DFT results

HSE06 hybrid DFT predicts that HgAlBr4 (space group P-1) has a calculated band-gap energy of 3.33 eV.

r2SCAN meta-GGA gives NbMoRhIr (space group Pmmm) a mean Bader atomic volume of niobium of 12.3 Å3, a mean Bader atomic volume of molybdenum of 13.8 Å3, a mean Bader atomic volume of rhodium of 15.9 Å3 and a mean Bader atomic volume of iridium of 18.5 Å3.